## trigonal ordered Cd0.125Zn0.875Te [P3m1, No. 156]
DFT-PBEsol results
calculated largest spacing between adjacent energy levels near the Fermi level: 0.969 eV
calculated gap between the highest occupied and lowest unoccupied levels: 0.969 eV

## hexagonal ordered Ta0.5Nb1.5CN [P-6m2, No. 187]
DFT-r2SCAN results
E_form: -0.97 eV per atom

## monoclinic YPdGe2 [C2/m, No. 12], Au_{Pd}, sublattice concentration 1/8
DFT-PBEsol results
substitution energy: 0.90 eV

## trigonal NiSnSb2 [P3m1, No. 156]
BLYP results
near-Fermi-level density of states (DOS, window half-width ≈ 0.2 eV): 0.735 states/eV per atom
mean Fermi velocity ⟨vF⟩: 4.174 10⁵ m/s

## tetragonal ordered HgS0.5Te0.5 [I-42d, No. 122]
mBEEF results
remark: doubtful: it includes the strain energy of another functional's geometry
E_form: -0.19 eV per atom

## tetragonal Np2Se5 [P4_2/nmc, No. 137]
DFT (LDA) results
near-Fermi-level density of states (DOS, window half-width ≈ 0.4 eV): 1.863 states/eV per atom
electron spin polarization in an energy window around EF: 92.05 %
largest atomic spin magnetic moment: 3.153 μ_B

## tetragonal Ca6YSe8 [I4/mmm, No. 139], Hf_{Ca}, sublattice concentration 1/12
mBEEF results
remark: doubtful: it includes the strain energy of another functional's geometry
substitution energy: -0.87 eV

## La2WN4 [Fddd], (001) surface, 6.6 Å film
r²SCAN+SOC results
conduction band minimum below the vacuum level: 3.43 eV

## monoclinic FrAgSnCl4F2 [C2, No. 5]
HISS results
reciprocal of the direction-averaged inverse hole effective mass: 3.076 mₑ
Voigt–Reuss–Hill shear modulus: 4.00 GPa
Hill Young's modulus EH: 10.52 GPa
highest zone-center phonon frequency of the computed cell: 550.5 cm-1
isotropic Poisson ratio (VRH): 0.315
aggregate compressional wave velocity VP: 1.963 km s⁻¹

## orthorhombic thallium manganese chloride (TlMnCl3) [Pnma, No. 62], (010) surface plane, 5.6-Å-thick slab
DFT-r2SCAN results
conduction band minimum below the vacuum level: 3.42 eV

## orthorhombic Sn2Ge3C [Imm2, No. 44], (100) surface plane, 5.8-Å-thick slab
DFT-r2SCAN results
surface energy: 0.71 J m-2

## Ti8Al3 [C2/m], In substituting for Al (next to 12 Ti), 1 in 9
DFT-HSE06 results
near-Fermi-level density of states (DOS, window half-width ≈ 0.4 eV): 0.627 states/eV per atom